DFT results

| crystal | space group | theory | volume per atom [A^3/atom] |
|---|---|---|---|
| TiRu3Al2 | Cmmm, #65 | DFT-PBEsol | 13.5 |